First-principles data

triclinic As2OS2 in P-1; r2SCAN+D4; compression modulus: 19 GPa
monoclinic BaRh2Si2 in P21/c; r2SCAN; compression modulus: 111 GPa
cubic MnSc2O4 in Fd-3m; r2SCAN+U; compression modulus: 157 GPa
orthorhombic MgTi3N4 in Cmmm; r2SCAN; compression modulus: 261 GPa